Computed values

When tetragonal BaMn₂Ge₂ (I4/mmm) (+2% (001) biaxial strain) is calculated with DFT-PBEsol, the magnetic moment is 0.84 μ_B/atom.

When trigonal Cd₅MgSSe₅ (P3m1) is calculated with GLLB-SC, the calculated direct gap Eg,dir is 1.761 eV.